LuAlCl$_6$ in C2 by DD-r2SCANH+SOC -> computed direct gap E$_g$,dir 8.183 eV
BiSF in P3m1 by vdW-DF3-opt2 -> atomic volume 20 Å^3/atom
Ga$_2$AlBP$_4$ in R3m, under biaxial strain of -1.5% in the (11-20) plane by GGA-PBEsol -> strain energy E$_s$ 5.415 meV atom⁻¹, average in-plane stress (σ$_{xx}$ + σ$_{yy}$)/2 (tensile > 0) -3.251 GPa
La$_2$NiCu in Amm2 by MACE-MPA-0 (machine-learned potential) -> bulk modulus B 45 GPa
Zr$_4$TiMoN$_6$ in P3m1 by SevenNet-0 (machine-learned potential) -> single-crystal elastic constant C44 101.0 GPa, ν$_{VRH}$ 0.366, longitudinal acoustic velocity (polycrystalline average) 6.847 km s⁻¹, isotropic aggregate V$_S$ 3.148 km s⁻¹, elastic Debye temperature θ$_D$ 467.9 K
SnCSi6 in Cm by HISS -> computed bandgap 0.0 eV
PdAu$_2$Zn in I-4m2, constrained to the NiAu$_2$Zn lattice by WC -> average DOS within approximately ±0.2 eV of the Fermi level 0.245 states/eV per atom, average v$_F$ 10.85 10⁵ m/s
InGa$_3$Te$_3$Se in P3m1, under biaxial strain of -1.5% in the (0001) plane by r2SCAN+D3(BJ) -> lattice parameter along the a axis 3.998 Å, c 17.12 Å, density ρ 5.506 g cm⁻³, ⟨d$_{NN}$⟩ 2.578 Å, shortest bond length from Se to its first coordination sphere 2.639 Å, maximum first-shell bond length around selenium 2.639 Å